Computed values

## Ta2W2SSe7 (space group Pm), indium incorporated on the tungsten sublattice (next to 2 S and 4 Se), site fraction 1/8
rev-vdW-DF2 results
DOS near EF (about ±0.4 eV): 0.436 states/eV per atom

## Nb4AlGeC2 (space group P-6m2), neutral antisite niobium on the germanium sublattice, periodic cell with 32 atoms
r²SCAN results
average outward displacement of the defect's nearest neighbors: 0.079 angstrom
maximum atomic displacement in the host lattice: 0.101 angstrom

## Pt2CuAl3 (space group P-4m2), neutral Al-on-Pt antisite (next to 6 Al and 2 Cu), 24-atom cell
HSE12 results
DOS near EF (about ±0.4 eV): 0.324 states/eV per atom

## TaFe (space group Pm-3m), neutral antisite iron on the tantalum sublattice, periodic cell with 32 atoms
PBEsol results
DOS near EF (about ±0.4 eV): 0.823 states/eV per atom
spin polarisation near the Fermi level: 47.60 %
total magnetization of the cell: 17.13 Bohr magnetons
maximum spin magnetic moment on a single atom: 2.781 Bohr magnetons

## Sc3Cu4Sn2 (space group P31m), platinum incorporated on the copper sublattice (9-fold site), site fraction 1/12
WC results
remark: doubtful: it includes the strain energy of another functional's geometry
substitution energy: -1.35 eV

## CsCdTlCl6 (space group P312), (11-20) face, 6.8 Å slab
PBEsol results
calculated Eg: 2.15 eV

## MgGa2GeO6 (space group C2/c), (110) face, 12.9 Å slab
r²SCAN+D3(BJ) results
surface energy γ: 1.28 J m⁻²

## Cd3ZnS4 (space group R3m), neutral Zn interstitial, 32-atom cell
HSE06 results
calculated largest gap near EF: 1.034 eV
calculated E_LUMO − E_HOMO: 0.520 eV
total magnetization of the cell: 0.000 Bohr magnetons
maximum spin magnetic moment on a single atom: 0.000 Bohr magnetons

## HCuOF (space group P21/c), Zn substituting for Cu, 1 in 8
r²SCAN+D4 results
substitution energy: -2.01 eV

## Hf2MnB2 (space group P4/mbm), molybdenum incorporated on the manganese sublattice, site fraction 1/6
HSE06 results
substitution energy: -0.97 eV

## FeCo4Ni3B4 (space group Amm2), Cu substituting for Ni (next to 4 B, 6 Co, 1 Fe and 4 Ni), 1 in 9
PBEsol results
remark: doubtful
DOS near EF (about ±0.4 eV): 0.872 states/eV per atom
spin polarisation near the Fermi level: -16.23 %
total magnetization of the cell: 10.26 Bohr magnetons
maximum spin magnetic moment on a single atom: 1.919 Bohr magnetons

## YNbIr2Sb2 (space group Pmn21), (110) face, 8.0 Å slab
r²SCAN results
E_vac − E_VBM: 3.83 eV

## KMgCuS2 (space group P2/c)
RS-DDH results
calculated largest gap near EF: 4.451 eV
calculated E_LUMO − E_HOMO: 4.451 eV

## stannite-type copper zinc germanium selenide, iridium incorporated on the copper sublattice, site fraction 1/8
r²SCAN results
remark: doubtful: the moment doesn't fit the electron count, so bands are partly filled on this k-mesh
total magnetization of the cell: 1.036 Bohr magnetons
maximum spin magnetic moment on a single atom: 0.579 Bohr magnetons

## HfPt6Ga (space group P4/mmm), neutral missing platinum atom (next to 4 Ga and 8 Pt), periodic cell with 32 atoms
r²SCAN results
average outward displacement of the defect's nearest neighbors: -0.056 angstrom
maximum atomic displacement in the host lattice: 0.098 angstrom

## TiPd2Zn3 (space group P4mm), silver incorporated on the zinc sublattice (next to 5 Pd, 1 Ti and 8 Zn), site fraction 1/12
PBEsol results
DOS near EF (about ±0.4 eV): 0.559 states/eV per atom
spin polarisation near the Fermi level: 4.07 %
total magnetization of the cell: 2.073 Bohr magnetons
maximum spin magnetic moment on a single atom: 0.431 Bohr magnetons

## MnFeCoNi (space group I-4m2), neutral antisite manganese on the cobalt sublattice, relative to the pure elements, supercell of 32 atoms
MACE-MPA-0 (machine-learned potential) results
E_f: 0.27 eV

## Sc6As4SeS (space group C2)
PBEsol results
V/N: 19.4 Å3/atom

## Ti3Zn2Ga (space group P4/mmm), (110) face, 4.0 Å slab
HSE06 results
electron work function: 3.84 eV

## MnPtGe (space group P-6m2)
MS-B86bl results
DOS near EF (about ±0.2 eV): 0.415 states/eV per atom
avg. Fermi velocity vF: 5.446 10⁵ m/s
spin polarisation near the Fermi level: -34.83 %
maximum spin magnetic moment on a single atom: 3.775 Bohr magnetons

## InGa2B2Sb5 (space group R3m), (11-20) surface, 6.1 Å film
LDA results
remark: doubtful: it includes the strain energy of another functional's geometry
surface energy γ: 0.45 J m⁻²

## SrCu4Sn2 (space group I4/mcm), (101) face, 14.0 Å slab
PET-OMAD-S (machine-learned potential) results
surface energy γ: 0.97 J m⁻²

## Li4OBrCl (space group Cmcm)
LDA results
Li4OBr2–Li4OCl2 mixing energy (I4/mmm endmembers as reference): 5.783 meV atom⁻¹

## CaYS2 (space group P4/mmm), (110) face, 5.5 Å slab
r²SCAN results
DOS near EF (about ±0.2 eV): 0.331 states/eV per atom

## Pt3Ge2Si2 (space group C2/m), (001) surface, 5.0 Å film
r²SCAN+SOC results
remark: doubtful
DOS near EF (about ±0.2 eV): 0.594 states/eV per atom

## CuAl8 (space group I4/mmm)
r²SCAN results
length of lattice vector a: 8.389 angstrom
unit-cell parameter c: 3.929 angstrom
ρ_calc: 3.355 g/cc
mean nearest-neighbor separation: 2.746 angstrom
minimum distance between any two atoms: 2.728 angstrom

## Ta4NbW11 (space group P-4m2), neutral missing tungsten atom (site 1 of 7), periodic cell with 32 atoms
r²SCAN results
average outward displacement of the defect's nearest neighbors: -0.028 angstrom
maximum atomic displacement in the host lattice: 0.113 angstrom

## In5GaP4Sb2 (space group C222), neutral missing indium atom (site 3 of 3), relative to the pure elements, supercell of 24 atoms
LDA results
remark: doubtful: it includes the strain energy of another functional's geometry
E_f: 3.57 eV

## Sr2SnS3Se (space group Ama2), neutral S vacancy (3-fold site), 28-atom cell
r²SCAN+D3(BJ)-ATM results
calculated largest gap near EF: 2.291 eV
calculated E_LUMO − E_HOMO: 2.291 eV

## molybdenum diarsenide (space group C2/m), (010) face, 9.8 Å slab
rev-vdW-DF2 results
remark: doubtful: it includes the strain energy of another functional's geometry
surface energy γ: 1.63 J m⁻²

## TaRhNi2 (space group P4/mmm)
PET-OMat-S (machine-learned potential) results
isotropic shear modulus μ (Hill approximation): 99.55 GPa
modulus of elasticity (Hill average): 260.1 GPa
C11: 333.5 GPa
C12: 196.0 GPa
C13: 167.8 GPa
C33: 295.8 GPa

## InGa2 (space group Fd-3m), Hg substituting for In, 1 in 8
MACE-MPA-0 (machine-learned potential) results
substitution energy: 0.17 eV